Calculations on amorphous Co80Y13W7 with DFT-r2SCAN (remark: a learned potential made the glass) yield a volumetric mass density of 8.788 g/cc, a mean coordination number of 12.2, a mean bond length of 2.663 Å and a formation energy relative to the pure elements of 0.0989 eV per atom.